## Ru(0001), with a quarter layer of O in hcp hollows (2×2), surface Ru atom (bonded to H, O and 9 Ru; 1.1 Å below the adsorbate-free surface's top heavy atom) beside the adsorbed product of the step Ru(EtCp)2 → C14H17Ru* + H* (Ru(EtCp)2 dissociates at a C-H bond of an ethyl's CH3), coverage 0.99 per nm²
RPBE ΔSCF on r2SCAN+rVV10 geometries results
remark: its lab check passed, but had no case like this; the product may have lower forms
Ru 3d5/2 XPS peak position on a Fermi-referenced binding-energy scale calibrated with one measured line: 279.97 eV
ΔBE(Ru 3d5/2) vs. the substrate peak: -0.02 eV

## oxidative addition reaction Ru(C6H6) + HCl → RuH(C6H6)Cl in the gas phase
ωB97X-D3(BJ) (ωB97X-V for some structures) results
remark: spin-contaminated
ΔS‡ (298 K, 1 bar, singlet path, vs. separated reactants): -108.4 J/(mol K)
change in zero-point energy on going from the free reactants to the singlet transition state: 1.6 kJ mol⁻¹

## (101)-oriented alpha-cristobalite SiO2 with 4.9 Q3 Si-OH surface sites per nm², band of the antisymmetric deformation of SiH3 bonded to O (2 modes per cell) at the reacting site after the step O-H* + SiH3(NiPr2) → O-SiH3* + HNiPr2, cell area 1.6 nm²
PBEsol results
remark: not checked against measurements; the product may have lower forms
surface-normal component of the infrared intensity per cell: 50 km/mol

## amorphous WO3 with 4.1 OH/nm² (model of the native oxide on W), MoO2Cl2 adsorbed on a full inhibitor layer of acetic acid (bound by AcOH + OH* → C2H3O2* + H2O; 3.4 per nm²), less one molecule per cell,, 1.46 nm² supercell
transition-state theory on optB88-vdW//r2SCAN+rVV10 results
remark: not checked against measurements; one patch of a glass that a learned potential made; with estimated vibrations
Arrhenius activation energy of molecular desorption at 400 °C: 0.80 eV
log10 of the first-order rate constant for molecular desorption in s⁻¹ at 250 °C: 9.7
log10 of the first-order rate constant for molecular desorption in s⁻¹ at 400 °C: 11.5
log10 of the first-order rate constant for molecular desorption in s⁻¹ at 550 °C: 12.5